First-principles data

ordered Mg0.25Cd0.75F2 [Immm], lattice parameters set to MgMn3F8 values / DFT-HSE06 / computed minimum direct band gap: 5.803 eV